First-principles data

Formula & Space group & System & Method & Result \\
\hline
Co2 Ni3 Pt5 & C2/m & +1.6% biaxial strain in the (001) plane, other dimensions held & PBEsol & average nearest-neighbor distance ⟨d$_{NN}$⟩ 2.611 Å; shortest Pt–neighbor distance in the first coordination shell 2.608 Å; largest Pt–ligand distance in the first coordination shell 2.703 Å \\
potassium hexafluorophosphate (KPF$_6$) & R$\bar{3}$ & +5.4% shear strain between [0001] and [11-20] & r2SCAN & average nearest-neighbor distance ⟨d$_{NN}$⟩ 1.769 Å; shortest F–neighbor distance in the first coordination shell 1.616 Å; largest F–ligand distance in the first coordination shell 1.620 Å \\
V12Sn2SiGe & Fm-3 & on the lattice of V12Mo2SiGe & r2SCAN & average nearest-neighbor distance ⟨d$_{NN}$⟩ 2.363 Å; average of the 12 shortest interatomic distances from the Sn site 2.694 Å \\
Sc9In2GaN3 & P-3m1 & on the lattice of Ti9In2GaN3 & r2SCAN & average nearest-neighbor distance ⟨d$_{NN}$⟩ 2.249 Å; average of the 2 shortest interatomic distances from the Sc site 2.080 Å \\
Ac2 Hf1 N2 S2 & I4/mmm & +3% uniaxial strain along [001], other dimensions held & HSE06 & average nearest-neighbor distance ⟨d$_{NN}$⟩ 2.488 Å; shortest S–neighbor distance in the first coordination shell 2.662 Å; largest S–ligand distance in the first coordination shell 2.662 Å \\
Al2 Co1 Cu1 Mo2 Pt2 & P$\bar{4}$m2 & on the lattice of Ti2CoPt2CuAl2 & r2SCAN & average nearest-neighbor distance ⟨d$_{NN}$⟩ 2.637 Å; average of the 8 shortest interatomic distances from the Mo site 2.638 Å \\
SrVSb2 & R-3m & on the lattice of SrZrSb2 & r2SCAN & average nearest-neighbor distance ⟨d$_{NN}$⟩ 3.010 Å; average of the 6 shortest interatomic distances from the V site 2.870 Å \\
cesium uranyl tetrachloride (Cs$_2$UO$_2$Cl$_4$) & C2/m & +4.5% biaxial strain in the (010) plane, other dimensions held & r2SCAN & average nearest-neighbor distance ⟨d$_{NN}$⟩ 2.575 Å; shortest Cs–neighbor distance in the first coordination shell 3.537 Å; largest Cs–ligand distance in the first coordination shell 3.938 Å \\
Sn4Ge10SiC & P1 & -2.25% biaxial strain in the (001) plane, other dimensions held & r2SCAN & average nearest-neighbor distance ⟨d$_{NN}$⟩ 2.323 Å; shortest C–neighbor distance in the first coordination shell 2.020 Å; largest C–ligand distance in the first coordination shell 2.241 Å \\
Ba1 Ir1 La2 & R$\bar{3}$m & +1% biaxial strain in the (0001) plane, other dimensions held & r2SCAN & average nearest-neighbor distance ⟨d$_{NN}$⟩ 3.253 Å; shortest Ir–neighbor distance in the first coordination shell 2.892 Å; largest Ir–ligand distance in the first coordination shell 2.892 Å \\
Cu7 Hg3 & C2/m & +3% uniaxial strain along [001], other dimensions held & r2SCAN & average nearest-neighbor distance ⟨d$_{NN}$⟩ 2.624 Å; shortest Hg–neighbor distance in the first coordination shell 2.649 Å; largest Hg–ligand distance in the first coordination shell 2.972 Å \\
wurtzite cadmium(II) selenide & P6$_3$mc & +2.25% shear strain between [11-20] and [0001] & HSE06 & average nearest-neighbor distance ⟨d$_{NN}$⟩ 2.657 Å; shortest Cd–neighbor distance in the first coordination shell 2.657 Å; largest Cd–ligand distance in the first coordination shell 2.665 Å \\
Hf1 Ir5 Sn4 & P4/mmm & on the lattice of HfIr5Al4 & r2SCAN & average nearest-neighbor distance ⟨d$_{NN}$⟩ 2.636 Å; average of the 8 shortest interatomic distances from the Sn site 2.633 Å \\
Fe1 H2 O2 & C2/m & on the lattice of H2MnO2 & rev-vdW-DF2 & average nearest-neighbor distance ⟨d$_{NN}$⟩ 1.212 Å; average of the 6 shortest interatomic distances from the Fe site 2.156 Å \\
Mg7Zn & P-6m2 & +1% uniaxial strain along [1-100], other dimensions held & PBEsol & average nearest-neighbor distance ⟨d$_{NN}$⟩ 3.074 Å; shortest Mg–neighbor distance in the first coordination shell 3.047 Å; largest Mg–ligand distance in the first coordination shell 3.212 Å \\
La2 Li1 O6 Ta1 & P2$_1$/c & +3.6% shear strain between [100] and [010] & HSE06 & average nearest-neighbor distance ⟨d$_{NN}$⟩ 2.079 Å; shortest Ta–neighbor distance in the first coordination shell 1.971 Å; largest Ta–ligand distance in the first coordination shell 1.996 Å \\
Mn2 O6 Ti1 Zn1 & R3 & +1.5% biaxial strain in the (0001) plane, other dimensions held & HSE06 & average nearest-neighbor distance ⟨d$_{NN}$⟩ 1.931 Å; shortest Mn–neighbor distance in the first coordination shell 1.899 Å; largest Mn–ligand distance in the first coordination shell 2.301 Å \\
Cs1 I3 In1 & R$\bar{3}$c & on the lattice of CsInBr3 & PBEsol & average nearest-neighbor distance ⟨d$_{NN}$⟩ 3.025 Å; average of the 2 shortest interatomic distances from the I site 2.864 Å \\
B1 sodium fluoride & - & +1.6% biaxial strain in the (001) plane, other dimensions held & PBEsol & average nearest-neighbor distance ⟨d$_{NN}$⟩ 2.314 Å; shortest F–neighbor distance in the first coordination shell 2.314 Å; largest F–ligand distance in the first coordination shell 2.351 Å \\
ordered Ba$_{0.5}$Sr$_{0.5}$Cd$_2$O$_3$ & C2/m & on the lattice of BaSrCa4O6 & PBEsol & average nearest-neighbor distance ⟨d$_{NN}$⟩ 2.423 Å; average of the 6 shortest interatomic distances from the Cd site 2.431 Å \\
As3 Fe5 Sb1 & Imm2 & +6.75% shear strain between [001] and [100] & PBEsol & average nearest-neighbor distance ⟨d$_{NN}$⟩ 2.371 Å; shortest Sb–neighbor distance in the first coordination shell 2.495 Å; largest Sb–ligand distance in the first coordination shell 2.620 Å \\
Au1 Mo2 Se4 & Fd$\bar{3}$m & on the lattice of Cr2AuSe4 & r2SCAN & average nearest-neighbor distance ⟨d$_{NN}$⟩ 2.499 Å; average of the 6 shortest interatomic distances from the Mo site 2.562 Å \\
Mo5 Ta3 & Imm2 & +2% biaxial strain in the (100) plane, other dimensions held & r2SCAN & average nearest-neighbor distance ⟨d$_{NN}$⟩ 2.771 Å; shortest Ta–neighbor distance in the first coordination shell 2.756 Å; largest Ta–ligand distance in the first coordination shell 3.309 Å \\
ordered Cd$_{0.25}$Hg$_{0.75}$Te & I$\bar{4}$2m & +2% biaxial strain in the (100) plane, other dimensions held & r2SCAN & average nearest-neighbor distance ⟨d$_{NN}$⟩ 2.881 Å; shortest Hg–neighbor distance in the first coordination shell 2.884 Å; largest Hg–ligand distance in the first coordination shell 2.885 Å \\